Within HSE06, a neutral niobium vacancy defect in Nb2Zr4C3N3 (C2/m) (36-atom simulation cell) is found to have a density of states N(E) averaged over approximately E_F ± 0.4 eV of 0.161 states/eV per atom.
Within r2SCAN+D3(BJ), the (11-20) surface of ScPo (scandium polonide) (P63/mmc) (slab thickness = 8.0 Å) (remark: doubtful: the gap is so narrow that the bands may be crossed or inverted) is found to have a calculated E_g (direct) of 0.238 eV.